Simulation summary

compound, symmetry, system, observed, method, remark, result
MgFeC2O6, No. 148, -, -, Boltzmann equation in r2SCAN+U, -, "κC/(κP + κC) at T = 300 K (r2SCAN+U phonon BTE) 3.14 %; mean relative phonon linewidth at 300 K (BTE, r2SCAN+U) 1.27 %"
calcium rhodium arsenide (CaRh5As2), No. 71, -, -, r2SCAN meta-GGA, -, bulk modulus K 165 GPa
intermetallic ScZr7, No. 71, -, -, r2SCAN with the coupling to phonons, -, "γ (r2SCAN, with SOC correction if any) 12.88 mJ/(mol K²)"
1T-ZrS2, -, -, "formation enthalpy = -135.3 kcal/mol, or -1.956 eV/atom (298 K)", r2SCAN+D4, -, ΔEf -1.8 eV/atom
CdCu2SiTeS3, No. 31, temperature: 300, -, Boltzmann equation in r2SCAN, -, "isotropic average of the lattice thermal conductivity tensor at 300 K (Boltzmann transport, r2SCAN meta-GGA) 3.21 W m-1 K-1; κ_lat along the lowest-conductivity axis (T = 300 K, r²SCAN) 2.62 W m-1 K-1; maximum-to-minimum directional phonon thermal conductivity ratio at 300 K from the r²SCAN functional 1.38; mean relative phonon linewidth at 300 K (r2SCAN) 3.4 %; wave-like tunneling fraction of the lattice thermal conductivity at 300 K from the Boltzmann transport equation with r2SCAN 3.19 %"
calcium gallium oxide (CaGa2O4), No. 14, -, -, r2SCANh, -, calculated smallest valence-to-conduction band separation at the same k-point 4.70 eV; bandgap calculated with spin–orbit coupling (SOC) 4.70 eV; calculated density 4.39 g/cc; signed distance to the hull of all other phases (positive above) 1 meV per atom
intermetallic Y2Co3Al9(3 1 0) surface, No. 63, non-spin-polarized, -, r2SCAN meta-GGA, -, workfunction 3.4 eV
Ti2SnO6, P-31m, -, -, r2SCAN meta-GGA, -, optical dielectric constant 5.65; lowest Γ-point optical vibrational wavenumber -23 cm⁻¹; highest zone-centre phonon wavenumber with the longitudinal-optical (LO) correction 768 cm⁻¹
intermetallic MgFeAl5, No. 123, -, -, r2SCAN meta-GGA, -, mean atomic volume 16 A^3/atom
HfTi2C2, R-3m, -, -, r2SCAN meta-GGA, -, bulk modulus K 162 GPa
VSbO5, No. 15, -, -, r2SCAN+rVV10, -, ΔEf -2.0 eV/atom
calcium cobalt nitride (CaCoN), No. 131, -, -, Boltzmann equation in r2SCAN, without scattering by spins, max/min LTC anisotropy at 300 K (DFT-r2SCAN + BTE) 3.91; smallest principal value of the lattice thermal conductivity tensor at 300 K from the Boltzmann transport equation with r²SCAN 7.47 W m-1 K-1; isotropic average of the lattice thermal conductivity at 300 K at the r2SCAN level 21.95 W m-1 K-1